formula & case & theory & remark & r(O–O) [Å] & harmonic frequency of the defect's highest localized mode with the host clamped [cm^-1] & average net Bader charge on that O [e] \\
\hline
O at an interstitial site in low-density amorphous InGaZnO₄, ρ = 5.24 g cm⁻³ & charge 0, as a peroxide ion, with O bonded to Ga at 1.93 Å, In at 2.14 Å, and O bonded to In at 2.24 Å, Zn at 2.31 Å, In at 2.31 Å & DFT (r2SCAN) & a learned potential made the glass & 1.450 & 940 & -0.71 \\
amorphous indium gallium zinc oxide (In:Ga:Zn = 1:3:6 in atomic ratio) with interstitial oxygen & charge 0, as a peroxide ion, with O bonded to Ga at 1.88 Å, Zn at 2.04 Å, and O bonded to Ga at 1.99 Å, Zn at 2.00 Å & DFT (r2SCAN) & a learned potential made the glass & 1.477 & 899 & -0.72 \\
interstitial O in amorphous In-Ga-Zn oxide (In:Ga:Zn = 3:2:1) & charge 0, as a peroxide ion, with O bonded to Ga at 1.86 Å, In at 2.18 Å, and O bonded to Ga at 2.16 Å, In at 2.17 Å & DFT (r2SCAN) & a learned potential made the glass & 1.467 & 904 & -0.70 \\
interstitial O₂ molecule in a-GaZnO with Ga:Zn = 1:2 & charge -2, as a peroxide ion, with O bonded to Zn at 2.01 Å, Zn at 2.04 Å, and O bonded to Ga at 1.93 Å, Zn at 1.95 Å & DFT (r2SCAN) & a learned potential made the glass & 1.481 & 852 & -0.71 \\